DFT results

crystal	symmetry	theory	remark	formation energy from the elements [eV/atom]
trigonal PbSb2O6	P-31m	DFT-PBE	-	-1.44
InAlO3	C2/m	PBEsol+D3(BJ)	doubtful: it includes the strain energy of another functional's geometry	-2.38
orthorhombic CaMgSnPBr3	Pmmm	MACE-MPA-0 (machine-learned potential)	-	-1.14
MnFe6	C2/m	DFT (r2SCAN)	doubtful: it includes the strain energy of another functional's geometry	0.12